Calculations on the band of the symmetric C-H stretch of CH2 bonded to C and N (one mode per cell) at the reacting site after the step O-H* + O-Hf(NEtMe)3* → (O)2Hf(NEtMe)2* + HNEtMe (earlier: Hf(NEtMe)4 binds at O-H and loses NEtMe as HNEtMe) on a-SiO₂ surface at a coverage of 4.1 OH/nm² (computational cell 1.5 nm² in area) with rev-vdW-DF2 (remark: not checked against measurements; one small patch, and a learned potential made the glass; the product may have lower forms) yield an out-of-plane IR intensity per cell of 15 km/mol.
Calculations on the band of the umbrella of SiH3 bonded to Ge (one mode per cell) at the reacting site after the step SiH3Cl(g) → SiH3* + Cl* (at the two atoms of one dimer (bare Ge and bare Ge)) on otherwise H-covered Si(001)-2×1 (2.4 nm² cell) with PBEsol (remark: not checked against measurements; the product may have lower forms) yield an out-of-plane IR intensity per cell of 110 km/mol.
Calculations on the band of the rock of CH3 bonded to N (mixed with the rock of CH3 bonded to C; the lower in wavenumber of 2 such; 4 modes per cell) at the reacting site after the step Ge-H* + Hf(NEtMe)4 → Ge-Hf(NEtMe)3* + HNEtMe on H-passivated Ge(100)-2×1 surface made up of H–Ge–Ge–H dimers (computational cell 1.3 nm² in area) with rev-vdW-DF2 (remark: not checked against measurements; the product may have lower forms) yield an out-of-plane IR intensity per cell of 1.1 km/mol.
Calculations on the band of the rock of CH2 bonded to C and N (mixed with the rock of CH3 bonded to C; rock of NH2 bonded to Si; the lower in wavenumber of 2 such; one mode per cell) at the reacting site after the step N-H* + Hf(NEtMe)4 → N-Hf(NEtMe)3* + HNEtMe on β-Si₃N₄(0001) surface terminated with 6.0 NH₂ and 6.0 NH per nm² (computational cell 1.5 nm² in area) with r²SCAN+rVV10 (remark: not checked against measurements; the product may have lower forms) yield an out-of-plane IR intensity per cell of 0.2 km/mol.